Simulation summary

hydroxylated anatase TiO2(001), with 4.7 terminal OH per nm², after adsorbing 3.1 HF per nm², 1.28 nm² cell; rev-vdW-DF2//r²SCAN+rVV10; surface-modification-induced change in vacuum level relative to the electrostatic potential at the slab center -0.11 eV
AlN(10-10), bare before modification, with each of 2.2 N per nm² replaced by 3 Cl, 0.93 nm² surface cell; HSE06//r²SCAN+rVV10; surface-modification-induced change in vacuum level relative to the electrostatic potential at the slab center 1.89 eV
bare buckled-dimer Si(100), p(2×2) cell, following chlorine adsorption to 13.5 × 10¹⁴ cm⁻², 1.18 nm² surface cell; rev-vdW-DF2//r²SCAN+rVV10 (remark: a rebuilt layer, which a real surface needn't reach; r2SCAN+rVV10 missed its lab check on level shifts); surface-modification-induced change in vacuum level relative to the electrostatic potential at the slab center 0.73 eV
initially adsorbate-free monoclinic HfO2(-111) after uptake of 3.1 HBr per nm², 1.31 nm² surface cell; HSE06//r²SCAN+rVV10 (remark: a rebuilt layer, which a real surface needn't reach); surface-modification-induced change in vacuum level relative to the electrostatic potential at the slab center 0.45 eV
Br-exchanged hydroxylated wurtzite ZnO(0001) (initially 5.6 bridging OH per nm², 5.5 OH per nm² converted to Br), 1.08 nm² surface cell; HSE06//r²SCAN+rVV10 (remark: the polar slab has an unscreened field); surface-modification-induced change in vacuum level relative to the electrostatic potential at the slab center 3.15 eV
pristine monoclinic ZrO2(-111) slab after swapping 6.8 O atoms per nm² for 2 Cl atoms each, 1.33 nm² surface cell; r²SCAN+rVV10 (remark: a rebuilt layer, which a real surface needn't reach); surface-modification-induced change in vacuum level relative to the electrostatic potential at the slab center 1.54 eV
HF/GaN(10-10) (6.1 molecules nm⁻² adsorbed on the clean surface), 0.99 nm² surface cell; HSE06//r²SCAN+rVV10; surface-modification-induced change in vacuum level relative to the electrostatic potential at the slab center 2.15 eV
initially bare Si0.5Ge0.5(100), with buckled dimers (p(2×2)), after adsorbing 6.5 F per nm², 1.23 nm² cell; RPBE//r²SCAN+rVV10 (remark: a rebuilt layer, which a real surface needn't reach; one random arrangement of the alloy; r2SCAN+rVV10 missed its lab check on level shifts); surface-modification-induced change in vacuum level relative to the electrostatic potential at the slab center 0.84 eV
reorganized amorphous Al2O3 surface with F after removal of 1.8 O/nm² and addition of 2 F in place of each, 1.11 nm² surface cell; rev-vdW-DF2//r²SCAN+rVV10 (remark: a rebuilt layer, which a real surface needn't reach; one patch of a glass that a learned potential made); surface-modification-induced change in vacuum level relative to the electrostatic potential at the slab center 0.37 eV
F-modified α-quartz SiO2(0001) with F in place of 9.7 OH per nm², on a surface of 9.7 geminal silanols per nm², 1.44 nm² surface cell; RPBE//r²SCAN+rVV10; surface-modification-induced change in vacuum level relative to the electrostatic potential at the slab center 0.91 eV
OH-terminated amorphous InGaZnO4 (restructured, HF uptake of 6.9 molecules nm⁻²), 1.16 nm² surface cell; HSE06//r²SCAN+rVV10 (remark: a rebuilt layer, which a real surface needn't reach; one patch of a glass that a learned potential made); surface-modification-induced change in vacuum level relative to the electrostatic potential at the slab center 0.48 eV
a rearranged form of amorphous Si3N4 with NH2 and NH, after adsorbing 0.9 HF per nm², 1.16 nm² cell; r²SCAN+rVV10 (remark: a rebuilt layer, which a real surface needn't reach; one patch of a glass that a learned potential made); surface-modification-induced change in vacuum level relative to the electrostatic potential at the slab center -0.18 eV
OH-terminated β-Ga2O3(010) (5.8 terminal and 5.8 bridging groups per nm²) after exchange of 11.6 OH groups per nm² for chlorine, 1.37 nm² surface cell; HSE06//r²SCAN+rVV10 (remark: a rebuilt layer, which a real surface needn't reach); surface-modification-induced change in vacuum level relative to the electrostatic potential at the slab center 1.58 eV